Calculated properties

Calculations on CrMnI<sub>4</sub> (C2/m) with r²SCAN+U+rVV10 yield an energy separation between the spin-up and spin-down valence band maxima of 1.09 eV and an opposite-spin conduction band edge above the CBM of 1.63 eV.
With DFT (r2SCAN), we obtain for Ru<sub>2</sub>Sr<sub>3</sub>O<sub>9</sub> (P-1) an elastic constant C<sub>45</sub> of -4.6 GPa, an elastic constant C<sub>46</sub> of 2.1 GPa and an elastic constant C<sub>56</sub> of -5.5 GPa.
Calculations on Sn<sub>2</sub>ScBa<sub>3</sub>O<sub>9</sub> (P-3m1) with DFT (r2SCAN) yield a Sn–O nearest-neighbor distance of 2.05 angstrom, a Sc–O nearest-neighbor distance of 2.10 angstrom and a Ba–O nearest-neighbor distance of 2.93 angstrom.
Calculations on MnAg<sub>2</sub>GeSe<sub>4</sub> (Pmn2<sub>1</sub>) with r²SCAN+rVV10 yield a highest spin moment in any atom-centred sphere of 4.24 Bohr magnetons and a stabilization energy of the best altermagnetic state over the best competing magnetic state of -5.5 meV per magnetic atom.